With r2SCAN+rVV10, we obtain for BiPtAlSe4 (Cmc21, orthorhombic) a magnetization M of 0.00 μ_B/atom. Calculations on SnGe (C2/m) with DFT-r2SCAN yield a magnetization M of 0.00 μ_B/atom. Calculations on BaY2TiO6 (Pc, monoclinic) with DFT-r2SCAN yield a magnetization M of 0.00 μ_B/atom. With r2SCAN+U, we obtain for LiMn2Ti2VO8 (P43212, tetragonal) (remark: the magnetic order is undecided) a magnetization M of 0.21 μ_B/atom. Calculations on TaCo2As3 (Cmcm, orthorhombic) with r2SCAN+rVV10 yield a magnetization M of 0.33 μ_B/atom. With DFT-r2SCAN, we obtain for TiTa5Mn6C2 (I41md, tetragonal) a magnetization M of 0.38 μ_B/atom. Calculations on SiAs2Se5 (P21/c) with DFT-r2SCAN yield a magnetization M of 0.00 μ_B/atom. Calculations on ZnFeOCl3 (P21/c, monoclinic) with r2SCAN+U+rVV10 yield a magnetization M of 0.00 μ_B/atom. With DFT-r2SCAN, we obtain for BaC3P3O9NH10 (P-1, triclinic) a magnetization M of 0.00 μ_B/atom. With DFT-r2SCAN, we obtain for Sr5O3 (P-3, trigonal) (remark: the magnetic order is undecided) a magnetization M of 0.00 μ_B/atom. With r2SCAN+rVV10, we obtain for AlMoO3(PO4) (P1, triclinic) a magnetization M of 0.00 μ_B/atom. With r2SCAN+U, we obtain for CuSi2O5 (Pmma) (remark: the magnetic order is undecided) a magnetization M of 0.12 μ_B/atom. Calculations on CsNaLaTaO5 (P4/nmm, tetragonal) with r2SCANh yield a magnetization M of 0.00 μ_B/atom. With DFT-r2SCAN, we obtain for Lu3O4 (P-1) a magnetization M of 0.00 μ_B/atom. Calculations on Ni(OH)F (R3m) with r2SCAN+U+rVV10 (remark: the magnetic order is undecided) yield a magnetization M of 0.00 μ_B/atom. With DFT-r2SCAN, we obtain for Al2Ge3N4 (P1) a magnetization M of 0.00 μ_B/atom. Calculations on YCo3Ag3 (P4/nmm, tetragonal) with DFT-r2SCAN yield a magnetization M of 0.77 μ_B/atom. Calculations on BeGeW2Te6 (P312, trigonal) with r2SCAN+rVV10 yield a magnetization M of 0.00 μ_B/atom. Calculations on Sc3Co4Pd2In2Sn (Immm, orthorhombic) with BEEF-vdW (remark: the magnetic order is undecided) yield a magnetization M of 0.25 μ_B/atom. Calculations on AlPO4 (Pnma, orthorhombic) with DFT-r2SCAN yield a magnetization M of 0.00 μ_B/atom. Calculations on PdGeAs2 (Pbcn, orthorhombic) with r2SCAN+rVV10 yield a magnetization M of 0.00 μ_B/atom. Calculations on RhVS4 (P1, triclinic) with r2SCAN+rVV10 (remark: the magnetic order is undecided) yield a magnetization M of 0.17 μ_B/atom. With DFT-HSE06, we obtain for Ag5Fe3F14 (R-3m, rhombohedral) (remark: the magnetic order is undecided) a magnetization M of 0.00 μ_B/atom. Measurements on Ag5Fe3F14 (phase not stated) find a saturation moment per atom of 0.226 μB (powder, extrapolated to 0 K). With optB88-vdW, we obtain for Nb2SeS2 (P21/c, monoclinic) a magnetization M of 0.00 μ_B/atom. Calculations on Y3ScSi3 (Pnma, orthorhombic) with DFT-r2SCAN (remark: the magnetic order is undecided) yield a magnetization M of 0.13 μ_B/atom. Calculations on Au2Hf2O5 (P21/c) with r2SCAN+rVV10 yield a magnetization M of 0.00 μ_B/atom. Calculations on trirutile-type LiV2F6 with r2SCAN+U yield a magnetization M of 0.56 μ_B/atom. Calculations on Cu2MnTiO6 (P-1, triclinic) with r2SCAN+U yield a magnetization M of 0.00 μ_B/atom. Calculations on FeCuAsI (P21/c, monoclinic) with r2SCAN+rVV10 yield a magnetization M of 0.00 μ_B/atom. With r2SCAN+U, we obtain for MnFe3F10 (C2/m) a magnetization M of 0.00 μ_B/atom. With r2SCAN+U, we obtain for Zn2Fe7O12 (Cm, monoclinic) a magnetization M of 0.00 μ_B/atom. With r2SCAN+rVV10, we obtain for YMnTe3 (Cmcm, orthorhombic) a magnetization M of 0.80 μ_B/atom.